Computed values

monoclinic BaH₂O₇Br₂ (No. 15) by MACE-MPA-0 (machine-learned potential) → energy of formation -1.0 eV per atom [measured: formation enthalpy -252.1 kcal/mol (298 K)]
monoclinic PbCd₃Se₄ (No. 8) by optB86b-vdW (remark: doubtful: it includes the strain energy of another functional's geometry) → energy of formation -0.5 eV per atom